Simulation summary

Calculations on the Si-H pair (Si on Cu's site and interstitial H) in Cu (Fm-3m) (108-site supercell) with DFT (r2SCAN) (remark: not checked against measurements) yield an E_bind for the most energetically favourable geometry found (positive if bound) of -0.005 eV.
With RPBE on rescaled r²SCAN geometries, we obtain for interstitial H paired with Mn substituting for Al in Al (Fm-3m, cubic) (108-site supercell, pair separation 4.36 Å, 1 common host neighbor, H coordinated by 4 Al) (remark: not checked against measurements; takes r2SCAN's k-mesh correction, which is too large for this functional) a binding energy (positive for attraction) of -0.010 eV.